Simulation summary

(101)-oriented α-cristobalite SiO2 with a single-silanol surface concentration of 4.9 × 10¹⁴ cm⁻², Hf atom (in Cl2HHfS; bonded to 2 Cl and S, and to 2 O of the surface) of the adsorbed product of the step O-HfCl3* + H2S → O-HfCl2(SH)* + HCl (earlier: HfCl4 binds at O-H and loses Cl as HCl), surface concentration Γ = 0.61 nm⁻²
functional: r2SCAN+rVV10
remark: the product may have lower forms
shortest bond length Hf-Cl: 2.32 Å
longest bond length Hf-Cl: 2.37 Å
bond length Hf-S: 2.48 Å
shortest bond length Hf-O (to the surface): 1.92 Å
longest bond length Hf-O (to the surface): 2.35 Å
height above the adsorbate-free surface's top heavy atom: 1.3 Å

clean (110) surface of molybdenum, Hf atom (in Cl3Hf; bonded to 3 Cl, and to 4 Mo of the surface) of the adsorbed product of the step HfCl4 → HfCl3* + Cl*, surface concentration Γ = 0.89 nm⁻²
functional: r2SCAN+rVV10
remark: the product may have lower forms
shortest bond length Hf-Cl: 2.34 Å
longest bond length Hf-Cl: 2.43 Å
shortest bond length Hf-Mo (to the surface): 2.75 Å
longest bond length Hf-Mo (to the surface): 3.28 Å
height above the adsorbate-free surface's top heavy atom: 2.4 Å

Si3N4(0001) (β phase, NH2: 6.0 nm⁻², NH: 6.0 nm⁻²), Hf atom (in Cl3Hf; bonded to 3 Cl, and to 4 N of the surface) of the adsorbed product of the step N-H* + HfCl4 → N-HfCl3* + HCl, surface concentration Γ = 0.67 nm⁻²
functional: r2SCAN+rVV10
remark: the product may have lower forms
shortest bond length Hf-Cl: 2.44 Å
longest bond length Hf-Cl: 2.52 Å
shortest bond length Hf-N (to the surface): 2.10 Å
longest bond length Hf-N (to the surface): 2.51 Å
height above the adsorbate-free surface's top heavy atom: 0.6 Å

AlN(10-10), with one F on each top Al and one H on each top N, Hf atom (bonded to 4 Cl, and to 2 F of the surface) of intact adsorbed HfCl4, surface concentration Γ = 1.08 nm⁻²
functional: r2SCAN+rVV10
shortest bond length Hf-Cl: 2.30 Å
longest bond length Hf-Cl: 2.42 Å
bond length Hf-F (to the surface): 2.31 Å
height above the adsorbate-free surface's top heavy atom: 1.9 Å